First-principles data

monoclinic Sc2O3 (C2/m)
functional: DFT-HSE06
calculated band gap: 5.6 eV
experiment: Sc2O3 (Ia-3): band gap = 5.9 eV (single crystal)

rhombohedral K2CdGeCl6 (R3)
functional: DFT-HSE06
remark: without LO-TO splitting
top optical phonon: 262 cm⁻¹

orthorhombic Mo2CoP (Amm2)
functional: HISS
calculated band gap: 0.0 eV

trigonal CaMg5P4 (P-3m1), +1.6% biaxial strain parallel to (0001)
functional: PBEsol+D3
energy relative to the unstrained cell: 4.877 meV/atom
mean in-plane stress, positive in tension: 2.255 GPa